{"formula": "silver at the Σ7 (0001) twist grain boundary in hexagonal close-packed ruthenium", "case": "substituting for Ru 3.2 Å from the boundary plane, one solute atom per 1.33 nm²", "xc": "r²SCAN", "remark": "this method missed its lab check", "segregation energy from a substitutional site in bulk Ru (negative if bound) [eV]": 0.11}
{"formula": "Mn at the coincidence boundary between Ru (0001) and hexagonal wurtzite AlN (0001̄) terminated by N", "case": "one solute atom per 0.76 nm², matched at 4:3 surface cells, rotated by 30°, AlN strained by 0.5% and 0.5%", "xc": "GGA-PBEsol", "remark": "not checked against measurements; an idealized interface, with no sites tried inside the AlN", "segregation energy from a substitutional site in bulk Ru (negative if bound) (most stable site) [eV]": -0.34}